We ran PET-OMAD-S (machine-learned potential) on Sn6Te4S5 in #1 (remark: doubtful: it includes the strain energy of another functional's geometry) and found that its formation enthalpy is -0.31 eV per atom. We ran r²SCAN+rVV10 on the (001) surface of Ni3Cu4 in #12 (15.6 Å film) and found that its density of states within about 0.2 eV of the Fermi energy is 0.726 states/eV per atom, its near-E_F spin polarization is -52.12 % and its maximum local spin moment is 0.699 μ_B.